{"formula": "interstitial nitrogen just below the iridium (111) surface", "case": "weakest-bound N at 5.2 atoms/nm² (3/cell), most stable site at 2.15–4.3 Å depth, others still adsorbed", "xc": "rev-vdW-DF2", "vertical offset of N above the highest atoms of the clean substrate [Å]": -3.63, "minimum N–Ir interatomic distance [Å]": 1.91, "distance from N to its nearest N neighbor in the adlayer [Å]": 5.68, "QTAIM charge of N [e]": -0.81}
{"formula": "single N-for-Si substitution in the terminating Si plane of NbSi2(10-12)", "case": "relaxed N position: off-site", "xc": "rev-vdW-DF2", "vertical offset of N above the highest atoms of the clean substrate [Å]": 0.28, "off-centre displacement of the nitrogen atom [Å]": 1.57, "minimum N–Nb interatomic distance [Å]": 1.89, "QTAIM charge of N [e]": -1.13, "maximum displacement of the host atoms [Å]": 0.69}